Computed values

At the rev-vdW-DF2 level, the (0001) Sn$_{3}$Au$_{2}$ surface (P6$_{3}$/mmc, hexagonal) (13.1 Å thick film) (remark: doubtful) shows a density of states within about 0.2 eV of the Fermi level of 0.577 states/eV per atom.
At the r2SCAN level, a (110)-oriented film of VO$_{2}$ (thickness ~13 Å, Se replacing the outermost O atoms) shows a density of states within about 0.2 eV of the Fermi level of 0.341 states/eV per atom, a spin polarisation near the Fermi level of 92.41 % and a largest spin moment on one atom of 1.199 μB.
According to HISS+SOC, a (100)-oriented film of NiNbAs (thickness ~9 Å, P replacing the outermost As atoms) has a density of states within about 0.2 eV of the Fermi level of 0.341 states/eV per atom.
At the HSE06 level, a (10-10) film of Ca2MgIn6 (about 11 Å thick (on the ordered crystal's own axes), with Ga for the outermost In) shows a density of states within about 0.2 eV of the Fermi level of 0.320 states/eV per atom.
According to HSE06, the (100) Ga$_{2}$PdLaSi surface (Imm2, orthorhombic) (12.5 Å thick film) has a density of states within about 0.2 eV of the Fermi level of 0.312 states/eV per atom.
At the r2SCAN level, the (010) Mo$_{3}$Zr$_{2}$Si$_{4}$ surface (P2$_{1}$/c, monoclinic) (13.4 Å thick film) shows a density of states within about 0.2 eV of the Fermi level of 0.555 states/eV per atom.
According to HSE06, the (10$\bar{1}$0) In$_{3}$Cu$_{2}$Au$_{3}$Pd surface (P$\bar{6}$2m, hexagonal) (19.8 Å thick film) (remark: doubtful) has a density of states within about 0.2 eV of the Fermi level of 0.289 states/eV per atom.
According to SG4, the (111) GaTi$_{3}$ surface (Pm$\bar{3}$m, cubic) (13.7 Å thick film) has a density of states within about 0.2 eV of the Fermi level of 1.325 states/eV per atom.
According to HSE06, the (010) Sn$_{4}$CuNiCa$_{2}$ surface (Amm2, orthorhombic) (10.9 Å thick film) has a density of states within about 0.2 eV of the Fermi level of 0.338 states/eV per atom.
At the HSE12 level, the (11$\bar{2}$0) GaMg surface (P$\bar{6}$m2, hexagonal) (6.3 Å thick film) (remark: doubtful) shows a density of states within about 0.2 eV of the Fermi level of 0.349 states/eV per atom.
At the r²SCAN+D3(BJ) level, the (100) surface of La4In2O (I4/mmm) (12.2 Å film) shows a density of states within about 0.2 eV of the Fermi level of 0.842 states/eV per atom.
According to r²SCAN+SOC, the (110) surface of WRu2Si (P4/mmm) (8.1 Å film) has a density of states within about 0.2 eV of the Fermi level of 0.689 states/eV per atom.
At the HSE06 level, the (11$\bar{2}$0) Al$_{3}$AgNi$_{2}$ surface (P3m1, trigonal) (5.6 Å thick film) (remark: doubtful) shows a density of states within about 0.2 eV of the Fermi level of 0.417 states/eV per atom.
According to LDA, Ni$_{2}$YB$_{2}$C (I4/mmm, tetragonal) has a density of states within about 0.2 eV of the Fermi level of 0.494 states/eV per atom.
At the r²SCAN+rVV10 level, the (10$\bar{1}$0) Ni$_{3}$ZrGe$_{2}$ surface (P6$_{3}$/mmc, hexagonal) (6.8 Å thick film) shows a density of states within about 0.2 eV of the Fermi level of 0.627 states/eV per atom.
According to AM05, the (110) MoW$_{2}$Nb$_{2}$ surface (Fmm2, orthorhombic) (9.1 Å thick film) has a density of states within about 0.2 eV of the Fermi level of 0.826 states/eV per atom.